First-principles data

At the SCAN0 level, Ba5Bi2OS [P4/mmm, #123] shows a calculated band-gap energy of 1.79 eV. According to r²SCAN, AsGaTi [P4/nmm, #129] has a ρ0λ along c of 11.42 10⁻¹⁶ Ω m².